Calculated properties

[transition-state theory on RPBE//r2SCAN+rVV10] H-passivated Si(001)-(2×1) with −3.0% biaxial in-plane strain, reaction H* + H* → H2(g) (recombinative desorption) at neighbouring atoms of two dimers in one row (Si-H and Si-H), 2.22 nm² simulation cell (remark: r2SCAN+rVV10 missed its lab check on barriers): log10 of the rate constant of crossing the barrier in s⁻¹ (400 °C) = -1.5, log10 of the rate constant of crossing the barrier in s⁻¹ (600 °C) = 2.2, log10 of the rate constant of crossing the barrier in s⁻¹ (800 °C) = 4.5, log10 of the rate constant of crossing the barrier in s⁻¹ (1000 °C) = 6.1
[transition-state theory on ωB97M-V//r2SCAN+rVV10] α-cristobalite SiO₂(101) with 2.4 -OSi(CH3)3 nm⁻² and 2.4 OH nm⁻², etch step (*O)Si(CH3)3 + HF(g) + HF(g) → *OH + HF(g) + SiF(CH3)3(g) (HF breaking the last Si-O back bond, with a second HF as the proton's relay), in-plane supercell area: 1.63 nm2 (remark: r2SCAN+rVV10 missed its lab check on barriers; a higher saddle may lie on the way): log10 of the rate constant of crossing the barrier in s⁻¹ (from the adsorbed state, 25 °C) = -12.8, log10 of the rate constant of crossing the barrier in s⁻¹ (from the adsorbed state, 250 °C) = -2.1, log10 of the rate constant of crossing the barrier in s⁻¹ (from the adsorbed state, 600 °C) = 3.6
[transition-state theory on HSE06-D3(BJ)//r2SCAN+rVV10] clean Si(001)-2×1, strained by −3.0% in its plane, reaction Ge (second layer) + Si (top layer) → Ge (top layer) + Si (second layer) (direct exchange between the top two layers; the two bonded atoms swap places directly, with no adatom or vacancy to help), 2.22 nm² cell (remark: not checked against measurements; a bare dimer is flat rather than buckled in some state; its electronic state is in doubt): log10 of the rate constant of crossing the barrier in s⁻¹ (400 °C) = 2.5, log10 of the rate constant of crossing the barrier in s⁻¹ (600 °C) = 5.0, log10 of the rate constant of crossing the barrier in s⁻¹ (800 °C) = 6.7, log10 of the rate constant of crossing the barrier in s⁻¹ (1000 °C) = 7.8